Computed values

Ca2RhNiZn [Imm2] / GGA-PBEsol / frequency of the lowest Γ-point optical mode (negative values denote imaginary frequencies): 111.4 1/cm
Ge2Si [Imm2] / GGA-PBEsol / frequency of the lowest Γ-point optical mode (negative values denote imaginary frequencies): 84.62 1/cm / lattice thermal conductivity at 300 K, averaged over x, y and z: 49.67 W/(m K) / lattice thermal conductivity (κxx + κyy + κzz)/3 at 300 K with one isotope per element: 56.84 W/(m K)